TaMoRh$_3$Co$_3$ in P-6m2, hexagonal by HSE06 => DOS within ~0.4 eV of E$_F$ 0.341 states/eV per atom, spin polarization near E$_F$ -16.26 %, largest on-site spin moment 1.937 Bohr magnetons
Ruddlesden-Popper strontium orthotitanate, (1 0 0)-oriented surface, 3.9-Å-thick slab by HSE06 => calculated minimum direct band gap 4.119 eV
Ti$_5$Mn$_4$Cu in P4/mmm, tetragonal by PBEsol => S-wave velocity of the polycrystalline material 2.725 km/s, Θ$_D$ (elastic) 389.0 K
MnCo$_6$P$_4$ in P-6m2, hexagonal by PBEsol+DMFT => highest long-lived on-site d-electron moment in the paramagnetic (PM) phase 3.508 Bohr magnetons, maximum short-time (τ = 0) d-shell moment 3.664 Bohr magnetons
SrIrCoSi$_2$ in I-4m2, tetragonal by r2SCAN => enthalpy of formation -0.72 eV atom⁻¹
Zr$_5$Pt$_3$ in P6$_3$/mcm, hexagonal, point defect Nb$_\text{Zr}$ (8-fold site), 1 in every 20 substituted by PET-MAD-S 1.6 (machine-learned potential) => substitution energy E$_{sub}$ 0.15 eV
Ag$_6$SnSb in P-6m2, hexagonal by MACE-MPA-0 (machine-learned potential) => S-wave velocity of the polycrystalline material 1.386 km/s, Θ$_D$ (elastic) 172.1 K
RuIrO$_4$ in I4$_1$md, tetragonal by SevenNet-0 (machine-learned potential) => G$_{VRH}$ 58.88 GPa, Hill Young's modulus E$_H$ 163.2 GPa, C$_{11}$ 380.1 GPa, C$_{12}$ 66.76 GPa, C$_{13}$ 241.7 GPa, C$_{33}$ 436.3 GPa